{"formula": "rhombohedral ordered Sn0.25Ge0.75", "sg": "R-3m", "xc": "r2SCAN", "near-Fermi-level density of states (DOS, window half-width ≈ 0.4 eV) [states/eV per atom]": 0.054}
{"formula": "MgPd14Sb", "sg": "P4/mmm", "case": "In substituting for Pd (site 1 of 5), 1 in 28", "xc": "r2SCAN", "near-Fermi-level density of states (DOS, window half-width ≈ 0.4 eV) [states/eV per atom]": 0.970}
{"formula": "monoclinic Ti3CN2", "sg": "P21/m", "case": "Ge substitutional on C (Ge_C), 1 of 4 replaced", "xc": "HSE06", "near-Fermi-level density of states (DOS, window half-width ≈ 0.4 eV) [states/eV per atom]": 0.298}
{"formula": "monoclinic SrPd6In6", "sg": "C2/m", "case": "neutral In-site vacancy (V_In) (site 3 of 3), 26-site supercell", "xc": "PBEsol", "near-Fermi-level density of states (DOS, window half-width ≈ 0.4 eV) [states/eV per atom]": 0.484}
{"formula": "monoclinic TaNb3As2P2", "sg": "C2", "case": "neutral As-site vacancy (V_As) (site 1 of 2), 32-site supercell", "xc": "r2SCAN", "near-Fermi-level density of states (DOS, window half-width ≈ 0.4 eV) [states/eV per atom]": 0.350}
{"formula": "Mo6PtGa", "sg": "Pm-3", "case": "neutral Mo-on-Ga antisite, 32-atom cell", "xc": "HSE06", "near-Fermi-level density of states (DOS, window half-width ≈ 0.4 eV) [states/eV per atom]": 0.540}
{"formula": "tetragonal TaW3GeSi7", "sg": "P4mm", "case": "Nb substitutional on W (Nb_W) (next to 10 Si), 8.33% Nb doping", "xc": "BEEF-vdW", "near-Fermi-level density of states (DOS, window half-width ≈ 0.4 eV) [states/eV per atom]": 0.235}
{"formula": "tetragonal MgTiPt6", "sg": "P4/mmm", "case": "W substitutional on Ti (W_Ti), 1 of 4 replaced", "xc": "r2SCAN", "near-Fermi-level density of states (DOS, window half-width ≈ 0.4 eV) [states/eV per atom]": 0.516}
{"formula": "tetragonal Ba2NiSbO6", "sg": "I4/mmm", "xc": "r2SCAN", "near-Fermi-level density of states (DOS, window half-width ≈ 0.4 eV) [states/eV per atom]": 0.178}
{"formula": "Ca2ScPd4Ge3", "sg": "P-4m2", "case": "Sb substituting for Ge (8-fold site), 6.67% Sb", "xc": "r2SCAN", "near-Fermi-level density of states (DOS, window half-width ≈ 0.4 eV) [states/eV per atom]": 0.530}
{"formula": "tetragonal TaW2Mo5", "sg": "I4/mmm", "xc": "PBEsol", "near-Fermi-level density of states (DOS, window half-width ≈ 0.4 eV) [states/eV per atom]": 0.493}
{"formula": "orthorhombic W2Si", "sg": "Fddd", "case": "Ga substitutional on Si (Ga_Si), 1 of 12 replaced", "xc": "LDA", "near-Fermi-level density of states (DOS, window half-width ≈ 0.4 eV) [states/eV per atom]": 0.516}
{"formula": "Y2AgCu4Ga3", "sg": "P-4m2", "case": "neutral Ga-on-Y antisite, 30-atom cell", "xc": "HSE06", "near-Fermi-level density of states (DOS, window half-width ≈ 0.4 eV) [states/eV per atom]": 0.401}
{"formula": "tetragonal BaNb5O8", "sg": "P4/m", "xc": "r²SCAN+D3(BJ)-ATM", "near-Fermi-level density of states (DOS, window half-width ≈ 0.4 eV) [states/eV per atom]": 0.166}
{"formula": "monoclinic VMo6", "sg": "C2/m", "xc": "vdW-DF2", "near-Fermi-level density of states (DOS, window half-width ≈ 0.4 eV) [states/eV per atom]": 0.621}
{"formula": "rhombohedral Pt3Sn4", "sg": "R-3m", "case": "neutral Sn-site vacancy (V_Sn) (7-fold site), 28-site supercell", "xc": "HSE06", "near-Fermi-level density of states (DOS, window half-width ≈ 0.4 eV) [states/eV per atom]": 0.289}
{"formula": "MgSc2CSb", "sg": "P4/mmm", "case": "neutral Mg-on-Sc antisite, 30-atom cell", "xc": "MS-PBEl", "near-Fermi-level density of states (DOS, window half-width ≈ 0.4 eV) [states/eV per atom]": 0.365}
{"formula": "trigonal Pd2BiTe3", "sg": "P-3m1", "case": "P substitutional on Te (P_Te), 1 of 18 replaced", "xc": "r2SCAN", "near-Fermi-level density of states (DOS, window half-width ≈ 0.4 eV) [states/eV per atom]": 0.459}
{"formula": "tetragonal Ta2Co", "sg": "I4/mcm", "case": "Na substitutional on Ta (Na_Ta), 1 of 16 replaced", "xc": "WC", "near-Fermi-level density of states (DOS, window half-width ≈ 0.4 eV) [states/eV per atom]": 0.979}
{"formula": "tetragonal NbPt9Ga2", "sg": "P4/mmm", "case": "Ge substitutional on Ga (Ge_Ga), 1 of 4 replaced", "xc": "r2SCAN", "near-Fermi-level density of states (DOS, window half-width ≈ 0.4 eV) [states/eV per atom]": 0.377}
{"formula": "tetragonal Ti2Ag", "sg": "I4/mmm", "case": "Si substitutional on Ti (Si_Ti), 1 of 18 replaced", "xc": "r²SCAN+SOC", "near-Fermi-level density of states (DOS, window half-width ≈ 0.4 eV) [states/eV per atom]": 0.739}
{"formula": "MoIr3", "sg": "P63/mmc", "case": "Nb substituting for Mo, 16.7% Nb", "xc": "r2SCAN", "near-Fermi-level density of states (DOS, window half-width ≈ 0.4 eV) [states/eV per atom]": 0.559}
{"formula": "L21 MnCo2Al", "case": "Ir substitutional on Co (Ir_Co), 1 of 16 replaced", "xc": "LDA", "near-Fermi-level density of states (DOS, window half-width ≈ 0.4 eV) [states/eV per atom]": 0.724, "near-E_F spin polarization [%]": 70.57, "total spin magnetic moment of the cell [μB]": 32.04, "max. atomic spin moment m_s [μB]": 2.561}
{"formula": "Co3PtAl4", "sg": "P4/mmm", "xc": "r²SCAN+SOC", "near-Fermi-level density of states (DOS, window half-width ≈ 0.4 eV) [states/eV per atom]": 0.454}
{"formula": "trigonal MgSc3In2", "sg": "P-3m1", "xc": "r²SCAN+D3(BJ)", "near-Fermi-level density of states (DOS, window half-width ≈ 0.4 eV) [states/eV per atom]": 0.670}
{"formula": "hexagonal Pt3B", "sg": "P6322", "case": "S substitutional on B (S_B), 1 of 6 replaced", "xc": "r2SCAN", "near-Fermi-level density of states (DOS, window half-width ≈ 0.4 eV) [states/eV per atom]": 0.475}
{"formula": "TaNbRu4Co2", "sg": "P4/mmm", "case": "neutral Nb-on-Ta antisite, 32-atom cell", "xc": "r²SCAN+SOC", "near-Fermi-level density of states (DOS, window half-width ≈ 0.4 eV) [states/eV per atom]": 1.009}
{"formula": "tetragonal Ba2Al7Ge", "sg": "P-4m2", "xc": "r²SCAN+rVV10+SOC", "near-Fermi-level density of states (DOS, window half-width ≈ 0.4 eV) [states/eV per atom]": 0.259}
{"formula": "trigonal Zr2TiMo3N6", "sg": "P312", "xc": "GAM", "near-Fermi-level density of states (DOS, window half-width ≈ 0.4 eV) [states/eV per atom]": 0.359}
{"formula": "monoclinic Y3Mn2Ni7", "sg": "C2/m", "xc": "HSEsol", "near-Fermi-level density of states (DOS, window half-width ≈ 0.4 eV) [states/eV per atom]": 0.389, "near-E_F spin polarization [%]": -19.35, "max. atomic spin moment m_s [μB]": 3.814}
{"formula": "trigonal Ta3Cr8Ga", "sg": "P3m1", "xc": "revTPSS", "near-Fermi-level density of states (DOS, window half-width ≈ 0.4 eV) [states/eV per atom]": 0.803}
{"formula": "monoclinic LaY5Bi6", "sg": "C2/m", "xc": "HISS", "near-Fermi-level density of states (DOS, window half-width ≈ 0.4 eV) [states/eV per atom]": 0.085}